(31-1)-oriented CaY<sub>3</sub>O<sub>2</sub>N<sub>2</sub> surface (#12)
functional: DFT-r2SCAN
surface energy: 1.1 J/m²